Crystal; Space group; Case; Functional; Remark; Result
AlSiTaO₆; No. 102; -; DFT (r2SCAN); -; harmonic mean of the directional hole effective masses 1.694 mₑ
Ni₅V; No. 12; -; vdW-DF-cx; -; calculated bandgap 0.00 eV
BaPb2P2O8; R3m; -; OFR2; -; calculated bandgap 3.73 eV
Cd₅FeY; No. 123; -; DFT (r2SCAN); "not the ground state; doubtful: the run may have ended in a false, metastable or unconverged electronic or spin state"; "Hill shear modulus 21.78 GPa; isotropic Young's modulus in the Voigt–Reuss–Hill (VRH) scheme 58.49 GPa"
C6H23N3NiO7Te; P-1; -; PBEsol+DMFT; -; "largest long-lived d-shell local moment in the paramagnetic state 1.846 Bohr magnetons; instantaneous d-shell moment (maximum over sites) 1.888 Bohr magnetons"
C₂₅H₂₀BrNO₃; No. 1; 1.5 GPa; HSE06+D3(BJ); -; calculated bandgap 4.05 eV
CuLi₈; No. 139; -1% isotropic strain within the (100) plane; DFT (r2SCAN); doubtful; "c-axis length 4.090 angstrom; maximum distance from Cu to its first-shell neighbors 2.835 angstrom"
CuMnHf₄; No. 123; -; PBEsol+DMFT; -; "largest long-lived d-shell local moment in the paramagnetic state 0.857 Bohr magnetons; instantaneous d-shell moment (maximum over sites) 1.986 Bohr magnetons; mass enhancement m*/m 1.408"
InYCO; No. 186; -; DFT-PBEsol; -; "lowest zone-center optical phonon frequency (negative if imaginary) 55.90 cm^-1; onset energy of strong light absorption (abs. coeff. 10/μm) 2.741 eV; optical reflectance for 589 nm light 29.36 %; refractive index at 589 nm 3.357; imaginary part of the refractive index at 589 nm 0.157; refractive index at 193 nm 2.205"
NbGeC₂; No. 156; -2% isotropic strain within the (0001) plane; MACE-MPA-0 (machine-learned potential); -; cell volume per atom 12.8 Å3/atom
HfMn2Cu3; P4/mmm; -; HSE03; doubtful: it relaxed to a cell whose proportions differ from the given one's by over 8%; magnetic moment 0.10 μ_B/atom
Co₄MoTi₃; No. 166; -; DFT (r2SCAN); -; "D(E) averaged from about 0.2 eV below to about 0.2 eV above E_F 0.536 states/eV per atom; spin polarisation of the electronic states near the Fermi level 54.16 %; max. atomic spin moment m_s 1.580 Bohr magnetons"
CeHI2; R3m; -; rVV10; doubtful; c-axis length 23.28 angstrom
UAuAs2; P4/nmm; -; PBEsol+SOC; doubtful; magnetic moment 0.37 μ_B/atom
Rh₆Ta₇; No. 166; -; vdW-DF; doubtful: it includes the strain energy of another functional's geometry; ΔH_f -0.37 eV/atom
CoCuAl; I4mm; -; MACE-MPA-0 (machine-learned potential); -; "Hill shear modulus 64.18 GPa; isotropic Young's modulus in the Voigt–Reuss–Hill (VRH) scheme 168.6 GPa; elastic stiffness coefficient c11 188.3 GPa; elastic stiffness coefficient c12 135.7 GPa; elastic stiffness coefficient c13 131.5 GPa; elastic stiffness coefficient c33 184.8 GPa"
RhCo₄Ir₃; No. 99; -; DFT-PBEsol; -; magnetic moment 0.71 μ_B/atom
LaMnNP; P4/nmm; spins ferromagnetic; TM; doubtful: it includes the strain energy of another functional's geometry; ΔH_f -1.23 eV/atom
In₃RbI₄; No. 65; -; SevenNet-0 (machine-learned potential); without LO-TO splitting; maximum zone-center phonon frequency (no LO-TO splitting) 73 cm^-1
KNa2Pb2Cl8; P-1; -; DFT (r2SCAN); doubtful: the average over energy may be far from the value at the Fermi level itself, and can even change the other way; D(E) averaged from about 0.4 eV below to about 0.4 eV above E_F 0.280 states/eV per atom
RhCrMo₂N; No. 123; -; MACE-MPA-0 (machine-learned potential); -; "Hill shear modulus 93.82 GPa; isotropic Young's modulus in the Voigt–Reuss–Hill (VRH) scheme 250.6 GPa; elastic stiffness coefficient c11 470.6 GPa; elastic stiffness coefficient c12 167.8 GPa; elastic stiffness coefficient c13 162.0 GPa; elastic stiffness coefficient c33 373.6 GPa"
Co₂SrO₃; No. 65; sheared by +3.38% between the [001] and [010] axes; DFT (r2SCAN); -; "mean nearest-neighbor separation 1.982 angstrom; minimum distance from Sr to its nearest neighbors 2.626 angstrom; maximum distance from Sr to its first-shell neighbors 2.691 angstrom"
Cu₃Au₂; No. 166; keeping the Au₂Ag₃ lattice; SOGGA11; -; calculated bandgap 0.00 eV
PbNb₆Ti; No. 38; -; DFT (r2SCAN); -; cell volume per atom 18.6 Å3/atom
Al8N3As4Sb; P3m1; -; TM; -; calculated bandgap 0.00 eV
C₂₂H₁₂N₂O₂S; No. 2; 1 GPa; HSE06+D3(BJ); doubtful: the cell isn't fully relaxed; electron effective mass m* 4.36 mₑ
AlGa₂BiN₄; No. 82; -; DFT-PBEsol; -; harmonic mean of the directional hole effective masses 1.225 mₑ
Ti4S5Se2Te; P3m1; on the lattice of Mo4S5Se2Te; rev-vdW-DF2; -; calculated bandgap 0.00 eV
PbFe; No. 191; parallel spin alignment; DFT-PBEsol; -; magnetic moment 1.10 μ_B/atom
GaMn₂Ta; No. 123; +2.4% isotropic strain within the (001) plane; DFT (LDA); -; "orbital magnetic moment of the most magnetic element 0.053 Bohr magnetons; strain-induced change in total energy 14.05 meV atom⁻¹; mean biaxial stress (tension positive) 7.525 GPa"
CdLiPS₄; No. 82; -; GW (G₀W₀@HSE06); -; calculated E_g (direct) 5.370 eV
Zr4MoCo; I422; -; PET-OMat-S (machine-learned potential); -; "elastic stiffness coefficient c44 2.75 GPa; ν_H 0.466"